Calculated properties

MACE-MPA-0 (machine-learned potential) gives a (110)-oriented tetragonal niobium arsenide surface (#109) (slab thickness = 6.1 Å) a surface energy of 1.7 J/m^2.
rev-vdW-DF2 gives V_Pt[0] in rhombohedral PtNiS2 (#160) (28-site supercell, all Δμ = 0 relative to the elemental phases) an E_form of 1.6 eV.
PBEsol predicts that the (10-10) surface of ZrVC2 (R-3m) (3.6 Å film) has a mean NN distance of 2.050 Å, a height difference between the highest and lowest nuclei in the film of 2.471 Å and a minimum nearest-neighbour distance of 1.947 Å.
HSEsol gives the (010) surface of Mg4SeTe3 (Cm) (11.3 Å film) a VBM depth below vacuum of 6.5 eV.
PBEsol predicts that Ge substituting for Ga (next to 2 As and 2 P) in Ga4P3As (Amm2) (1 in 16) has a substitution energy of 1.5 eV.
HSE06 predicts that the (11-20) surface of CdHgSe2 (P3m1) (8.7 Å film) has a theoretical minimum direct band gap of 1.934 eV.
PBEsol+D3(BJ) predicts that a (001)-oriented cristobalite-type germanium dioxide surface (#92) (slab thickness = 7.2 Å) has an E_vac − E_CBM of 6.0 eV.
SevenNet-0 (machine-learned potential) predicts that a (11-20)-oriented rhombohedral InAlAsSb surface (#160) (slab thickness = 4.3 Å) has a surface energy of 0.3 J/m^2.